Q: What does DFT (PBEsol) give for a (100) slab of tetragonal UCoAs₂ (P4/nmm) (5.9 Å film)?
A: The average distance from each atom to its closest neighbor is 2.529 angstrom, the film thickness (nucleus to nucleus) is 4.184 angstrom and the shortest interatomic contact is 2.284 angstrom.

Task: estimate the DFT (r2SCAN) result for the (100) surface of CaNiRuGe2 (I-4m2) (6.0 Å film).
Answer: average distance from each atom to its closest neighbor 2.493 angstrom, film thickness (nucleus to nucleus) 4.299 angstrom and shortest interatomic contact 2.297 angstrom

Q: What does DFT (r2SCAN) give for a (010) slab of monoclinic Ba₂AgCu (P2₁/m) (6.9 Å film)?
A: The average distance from each atom to its closest neighbor is 2.990 angstrom, the film thickness (nucleus to nucleus) is 4.819 angstrom and the shortest interatomic contact is 2.629 angstrom.

Task: estimate the hybrid DFT (HSE06) result for a (100) slab of orthorhombic ordered Mg₀.₄Cd₀.₂Zn₀.₄Se (Imm2) (4.1 Å film).
Answer: average distance from each atom to its closest neighbor 2.429 angstrom, film thickness (nucleus to nucleus) 2.929 angstrom and shortest interatomic contact 2.375 angstrom

Task: estimate the DFT (r2SCAN) result for a (100) slab of tetragonal BaCoSi (P4/nmm) (3.9 Å film).
Answer: average distance from each atom to its closest neighbor 2.335 angstrom, film thickness (nucleus to nucleus) 3.000 angstrom and shortest interatomic contact 2.119 angstrom

Q: What does DFT (r2SCAN) give for a (100) slab of monoclinic YPd₂Au₈ (C2/m) (7.2 Å film)?
A: The average distance from each atom to its closest neighbor is 2.738 angstrom, the film thickness (nucleus to nucleus) is 5.939 angstrom and the shortest interatomic contact is 2.656 angstrom.

Task: estimate the hybrid DFT (HSE06) result for a (100) slab of monoclinic Al₆PAs₅ (C2) (12.0 Å film).
Answer: average distance from each atom to its closest neighbor 2.409 angstrom, film thickness (nucleus to nucleus) 10.42 angstrom and shortest interatomic contact 2.345 angstrom

Task: estimate the DFT (r2SCAN) result for a (101̄1) slab of rhombohedral Rh₃Sn₄ (R3̄m) (10.5 Å film).
Answer: average distance from each atom to its closest neighbor 2.641 angstrom, film thickness (nucleus to nucleus) 8.913 angstrom and shortest interatomic contact 2.600 angstrom

Task: estimate the hybrid DFT (HSE06) result for a (100) slab of tetragonal Ba₂ThS₆ (P4₂/nmc) (10.9 Å film).
Answer: average distance from each atom to its closest neighbor 2.536 angstrom, film thickness (nucleus to nucleus) 9.866 angstrom and shortest interatomic contact 2.072 angstrom

Q: What does DFT (r2SCAN) give for a (101̄1) slab of rhombohedral Sb₃Te₂ (R3̄m) (10.9 Å film)?
A: The average distance from each atom to its closest neighbor is 2.886 angstrom, the film thickness (nucleus to nucleus) is 10.32 angstrom and the shortest interatomic contact is 2.837 angstrom.

Q: What does DFT (r2SCAN) give for a (001) slab of orthorhombic ZrMoGe (Pnma) (8.3 Å film)?
A: The average distance from each atom to its closest neighbor is 2.643 angstrom, the film thickness (nucleus to nucleus) is 6.615 angstrom and the shortest interatomic contact is 2.569 angstrom.

Q: What does DFT (r2SCAN) give for a (010) slab of orthorhombic Y₃Sn₇ (Cmmm) (13.1 Å film)?
A: The average distance from each atom to its closest neighbor is 3.133 angstrom, the film thickness (nucleus to nucleus) is 11.24 angstrom and the shortest interatomic contact is 3.117 angstrom.

Task: estimate the DFT (r2SCAN) result for a (010) slab of monoclinic PdNi₂Ge₂ (Pm) (12.9 Å film).
Answer: average distance from each atom to its closest neighbor 2.380 angstrom, film thickness (nucleus to nucleus) 11.47 angstrom and shortest interatomic contact 2.327 angstrom

Task: estimate the DFT (PBEsol) result for a (001) slab of HfZrCuSi₄ (about 7 Å thick (on the ordered crystal's own axes), with Zn for the outermost Cu).
Answer: average distance from each atom to its closest neighbor 2.489 angstrom, z_max − z_min of the atomic positions 6.079 angstrom and substituent–host NN distance in the slab 2.365 angstrom

Q: What does DFT (r2SCAN) give for a (110) slab of tetragonal AgInSn₂ (P4/mmm) (9.3 Å film)?
A: The average distance from each atom to its closest neighbor is 2.975 angstrom, the film thickness (nucleus to nucleus) is 7.517 angstrom and the shortest interatomic contact is 2.847 angstrom.

Q: What does hybrid DFT (HSE06) give for a (110) slab of cubic RbKNaSb (F4̄3m) (8.6 Å film)?
A: The average distance from each atom to its closest neighbor is 3.345 angstrom, the film thickness (nucleus to nucleus) is 9.025 angstrom and the shortest interatomic contact is 3.201 angstrom.

Q: What does DFT (PBEsol) give for a (100) slab of orthorhombic CuBiS₂ (Fdd2) (3.8 Å film)?
A: The average distance from each atom to its closest neighbor is 2.292 angstrom, the film thickness (nucleus to nucleus) is 1.822 angstrom and the shortest interatomic contact is 2.200 angstrom.

Q: What does DFT (r2SCAN) give for a (110) slab of tetragonal Y₄HfN₅ (I4/m) (21.3 Å film)?
A: The average distance from each atom to its closest neighbor is 2.301 angstrom, the film thickness (nucleus to nucleus) is 20.20 angstrom and the shortest interatomic contact is 2.104 angstrom.

Q: What does DFT (r2SCAN) give for a (100) slab of tetragonal ZrTa₂N (P4/nmm) (4.9 Å film)?
A: The average distance from each atom to its closest neighbor is 2.241 angstrom, the film thickness (nucleus to nucleus) is 3.166 angstrom and the shortest interatomic contact is 1.955 angstrom.

Q: What does DFT (r2SCAN) give for a (100) slab of orthorhombic Ba₃Al₂Sn₂ (Immm) (6.9 Å film)?
A: The average distance from each atom to its closest neighbor is 3.042 angstrom, the film thickness (nucleus to nucleus) is 4.730 angstrom and the shortest interatomic contact is 2.487 angstrom.

Task: estimate the DFT (r2SCAN) result for a (112̄0) slab of rhombohedral ZnInF₆ (R3̄) (10.5 Å film).
Answer: average distance from each atom to its closest neighbor 1.918 angstrom, film thickness (nucleus to nucleus) 11.36 angstrom and shortest interatomic contact 1.778 angstrom

Q: What does hybrid DFT (HSE06) give for a (112̄0) slab of rhombohedral ordered Cd₀.₈Zn₀.₂S₀.₈Te₀.₂ (R3m) (6.2 Å film)?
A: The average distance from each atom to its closest neighbor is 2.463 angstrom, the film thickness (nucleus to nucleus) is 5.190 angstrom and the shortest interatomic contact is 2.264 angstrom.

Task: estimate the DFT (r2SCAN) result for the (110) surface of Fe5Co4Pd (P4/m) (9.0 Å film).
Answer: average distance from each atom to its closest neighbor 2.404 angstrom, film thickness (nucleus to nucleus) 8.272 angstrom and shortest interatomic contact 2.332 angstrom

Q: What does DFT (r2SCAN) give for a (100) slab of orthorhombic HfFeP (Pnma) (12.4 Å film)?
A: The average distance from each atom to its closest neighbor is 2.353 angstrom, the film thickness (nucleus to nucleus) is 11.84 angstrom and the shortest interatomic contact is 2.129 angstrom.

Task: estimate the DFT (PBEsol) result for a (311) slab of L12 Fe₃Ge (5.4 Å film).
Answer: average distance from each atom to its closest neighbor 2.431 angstrom, film thickness (nucleus to nucleus) 4.335 angstrom and shortest interatomic contact 2.389 angstrom

Q: What does DFT (r2SCAN) give for a (100) slab of monoclinic PdAg₄Sn (C2/m) (8.6 Å film)?
A: The average distance from each atom to its closest neighbor is 2.758 angstrom, the film thickness (nucleus to nucleus) is 6.985 angstrom and the shortest interatomic contact is 2.723 angstrom.

Task: estimate the DFT (PBEsol) result for a (100) slab of tetragonal KCeSe₄ (P4/nbm) (6.3 Å film).
Answer: average distance from each atom to its closest neighbor 2.658 angstrom, film thickness (nucleus to nucleus) 4.986 angstrom and shortest interatomic contact 2.430 angstrom

Task: estimate the HSE06+D3 result for a 2D sheet of rhombohedral CdBr₂ (cadmium(II) bromide) (R3̄m) (2 layers).
Answer: average distance from each atom to its closest neighbor 2.793 angstrom, z_max − z_min of the atomic positions 9.612 angstrom and average spacing between neighboring layers 6.495 angstrom

Task: estimate the DFT (r2SCAN) result for the (110) surface of ThNiSi (I41md) (7.1 Å film).
Answer: average distance from each atom to its closest neighbor 2.500 angstrom, film thickness (nucleus to nucleus) 5.701 angstrom and shortest interatomic contact 2.265 angstrom

Q: What does r²SCAN+rVV10 give for a 2D sheet of monoclinic ZrMoTe₄ (Cm) (1 layer)?
A: The average distance from each atom to its closest neighbor is 2.782 angstrom, the z_max − z_min of the atomic positions is 3.834 angstrom, the lattice parameter along the a axis is 3.705 angstrom and the unit-cell edge length b is 6.431 angstrom.

Task: estimate the DFT (r2SCAN) result for a (001) slab of orthorhombic ordered Cs₀.₅Li₀.₅I (Immm) (8.6 Å film).
Answer: average distance from each atom to its closest neighbor 3.054 angstrom, film thickness (nucleus to nucleus) 6.446 angstrom and shortest interatomic contact 2.769 angstrom

Task: estimate the hybrid DFT (HSE06) result for the (010) surface of MgCN2 (Pnma) (4.9 Å film).
Answer: average distance from each atom to its closest neighbor 1.427 angstrom, film thickness (nucleus to nucleus) 3.380 angstrom and shortest interatomic contact 1.212 angstrom